Computed values

Ba2LaPd4Sn3 (space group C222), Cs substituting for Ba, 1 in 6 by HSE06 hybrid DFT → ΔE_sub 2.03 eV